Crystal & System & Functional & Remark & Result \\
\hline
monolayer ZrS2 on ZrC(100) & - & r2SCAN+rVV10 with HSE06 band edges & this method failed a lab check: a barrier's change between two contacts, against spectra & electron injection barrier 0.268 eV; hole injection barrier 1.718 eV \\
film of ZnAl$_2$O$_4$(110) [Fd$\bar{3}$m] on ZrGeTe$_4$(010) [Cmc2$_1$] & - & r2SCAN+rVV10 with HSE06 band edges & - & VBO (film relative to the substrate) -2.82 eV; CBO (film relative to the substrate) 2.58 eV \\
N in place of Si at the interface of Al(001) on Si(001) & 0.42×10¹⁴ per cm² & r²SCAN & another sort of site lies lower; the contact is strongly strained; an idealized interface; this method failed its lab check & interface segregation energy E$_{seg}$ with respect to bulk Si -2.87 eV \\
film of Al$_2$O$_3$(100) [C2/m] on CuBS$_2$(110) [I$\bar{4}$2d] & - & r2SCAN+rVV10 with HSE06 band edges & - & VBO (film relative to the substrate) -1.64 eV; CBO (film relative to the substrate) 2.26 eV \\
GaAs/Al$_{0.9375}$Ga$_{0.0625}$As$_{0.3125}$P$_{0.6875}$ interface (substrate: GaAs(001)) & - & HSE06 with spin–orbit coupling & - & CBO (second layer relative to the first layer) -0.192 eV; VBO (first layer relative to the second layer) 0.764 eV; calculated energy gap of the first layer 1.304 eV; calculated energy gap of the second layer 1.877 eV \\
AuCu$_3$/InAlAs$_2$(001) & - & r2SCAN with HSE06 band edges & this method failed its lab check & electron injection barrier 0.77 eV; hole injection barrier 0.59 eV \\
CuAu$_3$(111) [Pm$\bar{3}$m] with a SrTl(111) [Pm$\bar{3}$m] overlayer & - & r2SCAN+rVV10 & - & work of separation W$_{sep}$ 1.98 J/m²; minimum distance across the interface d$_{min}$ 2.63 Å; contact potential difference Φ(film) − Φ(substrate) -1.59 eV \\
Al$_2$O$_3$/crystalline W$_3$TiC$_4$ interface & - & r²SCAN & a learned potential made the glass; this method failed its lab check & WF_eff 4.067 eV \\
Fm-3m Mg2Si(110) on R3c BiFeO3(11-20) & - & r2SCAN+rVV10 with HSE06 band edges & - & VBO (film relative to the substrate) 2.11 eV; CBO (film relative to the substrate) -0.73 eV \\
RuAl(110)/YVO$_4$(110) interface & - & r2SCAN+rVV10 with HSE06 band edges & - & electron injection barrier 0.50 eV \\
In0.125Al0.875N/Al0.375Ga0.625N on GaN(0001) & - & HSE06 with spin–orbit coupling & - & CBO (second layer relative to the first layer) -0.228 eV; calculated energy gap of the first layer 4.338 eV; calculated energy gap of the second layer 3.881 eV \\
C substituting for Si at the Si(110)/SiO$_2$ interface (graded model) & at a coverage of 0.8 × 10¹⁴ atoms cm⁻² & r²SCAN & an idealized interface; this method failed its lab check & interface segregation energy E$_{seg}$ with respect to bulk Si -0.47 eV; upward shift of the SiO$_2$ band edges relative to silicon caused by the dopant 0.00 eV \\
ErAu$_2$/Si(110) & - & r²SCAN & - & interfacial energy per unit area (γ$_{int}$) 0.84 J/m² \\
Tb/ZnTe(001) & - & r²SCAN & - & interfacial energy per unit area (γ$_{int}$) -2.04 J/m² \\
Zn$_{0.875}$Cd$_{0.125}$O/Zn$_{0.75}$Mg$_{0.25}$O interface (substrate: GaN(10$\bar{1}$0)) & - & HSE06 with spin–orbit coupling & - & CBO (second layer relative to the first layer) 0.588 eV; calculated energy gap of the first layer 2.134 eV; calculated energy gap of the second layer 3.029 eV \\
TiRu(100) [Pm$\bar{3}$m] with a Pa(101) [I4/mmm] overlayer & - & r2SCAN+rVV10 & - & work of separation W$_{sep}$ 5.33 J/m²; minimum distance across the interface d$_{min}$ 2.70 Å; contact potential difference Φ(film) − Φ(substrate) -0.35 eV \\
TaRu(110) [P4/mmm] deposited on Ag$_2$ZnSiO$_4$(010) [Pc] & - & r2SCAN+rVV10 with HSE06 band edges & this method failed a lab check: a barrier's change between two metals on one substrate & electron injection barrier 0.04 eV; hole injection barrier 2.14 eV \\
SiO$_2$(001) [P4$_1$2$_1$2] with a HfO$_2$(001) [Pbca] overlayer & - & r2SCAN+rVV10 & - & minimum distance across the interface d$_{min}$ 1.68 Å; dipole-induced potential shift at the interface -2.55 eV \\
film of CdZnTe$_2$(100) [P$\bar{4}$m2] [zincblende (110)] on ScAlN$_2$(100) [Pmc2$_1$] [wurtzite (11-20)] & - & r2SCAN+rVV10 with HSE06 band edges & - & VBO (film relative to the substrate) 0.49 eV; CBO (film relative to the substrate) -2.19 eV \\
La$_2$Si$_2$O$_7$/4H-SiC interface & - & r2SCAN with hybrid band edges & a learned potential made the glass; this method failed a lab check: barrier for electrons & electron tunneling barrier 1.742 eV \\
film of GeTe(111) [Fm$\bar{3}$m] on WS$_2$(0001) [P6$_3$/mmc] & - & r2SCAN+rVV10 with HSE06 band edges & - & VBO (film relative to the substrate) 1.04 eV; CBO (film relative to the substrate) -0.18 eV \\
Pd(111) on MgWO4(−111) (wolframite structure) & - & r2SCAN+rVV10 with HSE06 band edges & - & electron injection barrier 1.40 eV \\
ZnF$_2$(101) [P4$_2$/mnm] with a CaGa$_4$O$_7$(100) [C2/c] overlayer & - & r2SCAN+rVV10 & - & work of separation W$_{sep}$ 1.57 J/m²; minimum distance across the interface d$_{min}$ 1.90 Å; dipole-induced potential shift at the interface 0.39 eV \\
β-AlIn0.25Ga0.75O3/β-AlGaO3 on β-Ga2O3(010) & - & a dielectric-dependent hybrid with spin–orbit coupling & this method failed a lab check: barrier for holes & VBO (first layer relative to the second layer) -0.070 eV \\
film of CdO(100) [Fm$\bar{3}$m] on KNbO$_3$(010) [Amm2] & - & r2SCAN+rVV10 with HSE06 band edges & - & VBO (film relative to the substrate) 0.60 eV; CBO (film relative to the substrate) -1.81 eV \\
film of Si(110) [Fd$\bar{3}$m] on BaTiO$_3$(100) [P4mm] & - & r2SCAN+rVV10 with HSE06 band edges & - & VBO (film relative to the substrate) 2.42 eV; CBO (film relative to the substrate) 0.25 eV \\
InAs(110) [F$\bar{4}$3m] with a Ta$_2$B(211) [I4/mcm] overlayer & - & r2SCAN+rVV10 & this method failed a lab check: work of separation & work of separation W$_{sep}$ 2.22 J/m² \\
YNi$_3$/AlGaN$_2$(0001) & - & r2SCAN with HSE06 band edges & this method failed its lab check & electron injection barrier 1.62 eV; hole injection barrier 2.56 eV \\
Au(001)/TeO$_2$(100) interface & - & r2SCAN+rVV10 & this method failed a lab check: a work of adhesion's change between two substrates & work of separation W$_{sep}$ 0.44 J/m²; work of adhesion (limited to the metal's work of cohesion) 0.44 J/m²; wetting angle 133 deg \\
Hf$_2$Si/3C-SiC(110) & - & r2SCAN with HSE06 band edges & this method failed its lab check & electron injection barrier 0.44 eV; hole injection barrier 1.79 eV \\
ZrO$_2$/CrTl interface & - & r2SCAN with HSE06 band edges & a learned potential made the glass; doubtful & hole injection barrier 3.975 eV \\
Pd dopant on the interfacial W site of the WSi$_2$(110)/Si(111) contact & at a coverage of 1.95 × 10¹⁴ atoms cm⁻² & HSE & another sort of site lies lower; an idealized interface; the same calculation in r2SCAN failed its lab check & barrier height for electrons (Φ$_B$,n) 0.43 eV; valence-band Schottky barrier 0.73 eV \\